{"compound": "ordered In0.4Ga0.6P0.8As0.2", "space_group": "Imm2, no. 44", "system": "(100) surface, t_film = 8.0 Å", "method": "r2SCAN", "IP [eV]": 5.34}
{"compound": "Ga2SSeTe", "space_group": "Cc, no. 9", "system": "(010) surface, t_film = 6.9 Å", "method": "sX-LDA", "IP [eV]": 6.00}
{"compound": "ordered Hf0.4Zr0.6Se1.4Te0.6", "space_group": "Cm, no. 8", "system": "2D sheet, 1-layer", "method": "v2-sregTM", "IP [eV]": 5.12}
{"compound": "PtGeS", "space_group": "Pca21, no. 29", "system": "(010) surface, t_film = 11.8 Å", "method": "r2SCAN", "IP [eV]": 5.51}
{"compound": "MnK2I5", "space_group": "I4mm, no. 107", "system": "(100) surface, t_film = 12.5 Å", "method": "PBEsol", "IP [eV]": 5.62}
{"compound": "Bi2Ba2S5", "space_group": "C2/m, no. 12", "system": "(110) surface, t_film = 9.7 Å", "method": "vdW-DF-cx", "IP [eV]": 3.95}
{"compound": "Na4UO5", "space_group": "I4/m", "system": "(001) surface, 6.9 Å film", "method": "PBEsol", "IP [eV]": 3.97}
{"compound": "HgK2Cl4", "space_group": "C2/m, no. 12", "system": "(010) surface, t_film = 6.2 Å", "method": "r2SCAN", "IP [eV]": 5.88}
{"compound": "CoCuK2H6", "system": "(11-20) surface slab, thickness ≈ 11 Å, indices referred to the ordered cell, F substituted for the outermost H", "method": "PBEsol", "IP [eV]": 4.32}
{"compound": "CaMgCu2P2", "space_group": "P-3m1", "system": "(11-20) surface, 3.9 Å film", "method": "r2SCAN+D4", "IP [eV]": 4.01}
{"compound": "NaAcPo2", "space_group": "R-3m", "system": "(11-20) surface, 7.2 Å film", "method": "PBEsol", "IP [eV]": 3.92}
{"compound": "VCrRbCl6", "space_group": "P312, no. 149", "system": "(11-20) surface, t_film = 12.4 Å", "method": "PBEsol", "IP [eV]": 4.86}
{"compound": "Li2O", "space_group": "P42/mnm, no. 136", "system": "(110) surface, t_film = 12.1 Å", "method": "TASK", "IP [eV]": 2.80}
{"compound": "Pb4SnSe2Te3", "space_group": "Imm2", "system": "(100) surface, 8.9 Å film", "method": "HSE12s", "IP [eV]": 4.90}
{"compound": "SnPb4S4Te", "space_group": "R3m, no. 160", "system": "(11-20) surface, t_film = 8.5 Å", "method": "rSCAN", "IP [eV]": 4.58}
{"compound": "InBi3Se6", "space_group": "Cmc21, no. 36", "system": "(110) surface, t_film = 8.9 Å", "method": "SCAN+rVV10", "IP [eV]": 5.75}
{"compound": "HgCd2Te3", "system": "(100) surface slab, film thickness ca. 14 Å, Miller–Bravais indices {11-20} in the hexagonal parent, S substitution at the outermost Te positions", "method": "HSE06", "IP [eV]": 5.90}
{"compound": "HfGa2CdO6", "space_group": "P-3m1, no. 164", "system": "(11-20) surface, t_film = 5.1 Å", "method": "r2SCAN+D3(BJ)-ATM", "IP [eV]": 6.02}
{"compound": "ordered Mg0.5Cd0.5O", "space_group": "Pmmn, no. 59", "system": "(100) surface, t_film = 9.4 Å", "method": "rVV10", "IP [eV]": 4.89}
{"compound": "HfTeSe4", "system": "2D sheet", "method": "AM05", "IP [eV]": 5.65}
{"compound": "NiMgO3", "space_group": "R-3, no. 148", "system": "(0001) surface, t_film = 9.0 Å", "method": "rVV10", "IP [eV]": 7.55}
{"compound": "Sc2Ge2Se5", "space_group": "Cm", "system": "(010) surface, 10.9 Å film", "method": "PBEsol", "IP [eV]": 5.03}
{"compound": "CaGeSeO6", "space_group": "P312, no. 149", "system": "(11-20) surface, t_film = 4.9 Å", "method": "r2SCAN+D3(BJ)", "IP [eV]": 6.79}
{"compound": "AuAsO4", "space_group": "I-4, no. 82", "system": "(100) surface, t_film = 12.1 Å", "method": "HSEsol+SOC", "IP [eV]": 9.02}